DFT results

When MgCuAg14 (Amm2) is calculated with r2SCAN, the Cu 3d PDOS per atom integrated over occupied states is 9.9, the centre of gravity of the occupied Cu 3d states with respect to the Fermi energy is -2.49 eV, the Ag 4d PDOS per atom integrated over occupied states is 9.9 and the centre of gravity of the occupied Ag 4d states with respect to the Fermi energy is -4.87 eV.